Simulation summary

| formula | space group | theory | static relative permittivity ε_r screening a point charge |
|---|---|---|---|
| Cu2ZnGeTe2S2 | P1 | r2SCAN+rVV10 | 13.9 |
| InAl2Sb3 | C222 | r2SCAN+rVV10 | 12.8 |